DFT results

Formula	Symmetry	Functional	Mg–In nearest-neighbor distance [Å]	Gd–In nearest-neighbor distance [Å]
GdMgIn	P-62m	DFT-r2SCAN	2.94	3.25